Calculated properties

Lead at the silver position (site 2 of 3) in Cu<sub>3</sub>Ag<sub>5</sub> (space group P4/mmm, no. 123) (1/20 substitution) was studied in SOGGA (remark: doubtful: it includes the strain energy of another functional's geometry), where its substitution energy equals 0.39 eV.

Platinum at the iron position in FeBe<sub>12</sub> (space group I4/mmm, no. 139) (1/4 substitution) was studied in MACE-MPA-0 (machine-learned potential), where its substitution energy equals -0.85 eV.